single antimony atom on the TiN(111) surface capped by a full NH monolayer at the lattice sites of the next nitrogen layer by RPBE (remark: not checked against measurements; it has partly or wholly broken a bond of the surface; an idealized termination) -> E_ads (vs. isolated atom, negative = bound) -0.764 eV